{"compound": "a-InGaZnO4", "system": "O atom (bonded to 4 Zn; 2.85 Å from the defect) at an O vacancy holding one H (charge -1; as H on metal; the missing O was bonded to 1 Ga and 2 Zn; nearest metals Zn at 1.9 Å, Ga at 2.0 Å, Zn at 2.1 Å, Ga at 2.6 Å and Zn at 2.9 Å)", "method": "LAK on r2SCAN geometries", "remark": "such values missed their lab check; a learned potential made the glass; metals trap two of the electrons, and in HSE06 such forms are almost never as stable as charge +1; includes a lasting rearrangement of the glass", "quadrupole coupling C_Q of ¹⁷O [MHz]": -1.75}